DFT results

According to rev-vdW-DF2, a 6-layer stack of BN in Ab Bc Ca Bc Ab Bc stacking (sites lettered from the bottom, anions in capitals) (remark: not checked against measurements) has a perpendicular separation of neighbouring atomic planes across the gap between layers 1 and 2 from the bottom of 3.272 Å, a perpendicular separation of neighbouring atomic planes across the gap between layers 2 and 3 from the bottom of 3.261 Å, a perpendicular separation of neighbouring atomic planes across the gap between layers 3 and 4 from the bottom of 3.260 Å, a perpendicular separation of neighbouring atomic planes across the gap between layers 4 and 5 from the bottom of 3.258 Å and a perpendicular separation of neighbouring atomic planes across the gap between layers 5 and 6 from the bottom of 3.269 Å.